DFT results

free-standing (110) slab of monoclinic (P21/c) HfO₂ with 8 cation layers, substitutional NH on O sites, 1 per side per 38 Å² cell by LDA on r2SCAN+rVV10 geometries (remark: not checked against measurements; sensitive to the arrangement of H) → magnitude of the difference between its faces' vacuum levels 0.00 eV
free-standing (111) slab of monoclinic (P21/c) ZrO₂ with 5 cation layers, substitutional NH on O sites, 2 per side per 49 Å² cell by r2SCAN+rVV10 (remark: not checked against measurements; sensitive to the arrangement of H) → magnitude of the difference between its faces' vacuum levels 0.00 eV, change in ionisation energy from the bare film (from the bulk band edge, mean of both faces) -0.91 eV
a free-standing (001) film of 6 cation layers cut from tetragonal (P42/nmc) Hf0.5Zr0.5O2, indexed on a 3.6 × 3.6 × 5.2 Å cell, Hf and Zr in alternate planes, with 1 HF taken up on each face per 26 Å² cell by HSE06 on r2SCAN+rVV10 geometries (remark: not checked against measurements; the film left that phase as it relaxed, and what it became depends on the search; sensitive to the arrangement of H) → magnitude of the difference between its faces' vacuum levels 0.00 eV
freestanding anatase (I41/amd) TiO₂ (101) slab with 4 cation layers, 2×1 supercell, 2 × (NH substituted for O) per 39 Å² cell on each surface by r2SCAN+rVV10 (remark: not checked against measurements; sensitive to the arrangement of H) → magnitude of the difference between its faces' vacuum levels 0.01 eV, change in ionisation energy from the bare film (from the bulk band edge, mean of both faces) -1.30 eV
free-standing α-Al₂O₃(0001) slab (corundum, R-3c) with 8 cation layers, indexed with a = 4.8 Å, b = 4.8 Å, c = 13.0 Å, coverage of 1 HCl per 20 Å² on each surface by r2SCAN on r2SCAN+rVV10 geometries (remark: not checked against measurements; sensitive to the arrangement of H) → magnitude of the difference between its faces' vacuum levels 0.00 eV